Simulation summary

Interstitial Ni (Niᵢ) in wurtzite GaN (charge +1, spin 1/2, about Cs symmetry, nucleus: Ga with 4 N at 1.90 to 2.04 Å and 1 Ni at 2.38 Å, 2.38 Å from the atom with the most spin) was studied in HSE06 hybrid DFT (remark: the sign means little, as η is near 1), where its quadrupole coupling eQVzz/h of ⁶⁹Ga equals 28.3 MHz and its field-gradient asymmetry η equals 0.98.

A defect pair of N on the O site and F on the O site (N(O)–F(O)) in β-Ga₂O₃ (charge +1, spin 1/2, on the O site with 3 Ga at a mean 1.91 Å and the O site with 3 Ga at a mean 1.87 Å, about C1 symmetry, nucleus: Ga with 1 N at 1.93 Å and 4 O at 1.94 to 2.08 Å, 1.93 Å from the atom with the most spin) was studied in r2SCAN on HSE06 geometries (remark: the sign means little, as η is near 1), where its quadrupole coupling eQVzz/h of ⁶⁹Ga equals -37.6 MHz.

A defect pair of a Zn-on-Ga antisite defect and Si on the Ga site (Zn(Ga)–Si(Ga)) in indium gallium zinc oxide InGaZnO₄ [P2/m, monoclinic] (Ga and Zn ordered in rows, charge +1, spin 1/2, about C1 symmetry, nucleus: Ga with 5 O at 1.85 to 2.14 Å, 1.94 Å from the atom with the most spin) was studied in r2SCAN on HSE06 geometries, where its quadrupole coupling eQVzz/h of ⁶⁹Ga equals 13.8 MHz and its net spin on the atom (in its Voronoi cell) equals -0.009 electrons.